Calculated properties

[DFT-PBE] Al7InN4P4 (space group Cm): mean distance from In to its 2 nearest neighbours = 2.191 Å, mean distance from Al to its 2 nearest neighbours = 1.971 Å